Simulation summary

Formula & Space group & Functional & ρ_calc [g cm⁻³] \\
\hline
AlC2N3Te & Pmmn, #59 & r2SCAN+D4 & 2.73 \\